Simulation summary

Compound, Symmetry, System, Method, Result
TiNiSi2, Pmn21, "(100) surface, 5.7 Å film", r²SCAN, work function 4.5 eV
GeCSi8, P1, -, PBE, volume 18 Å³ per atom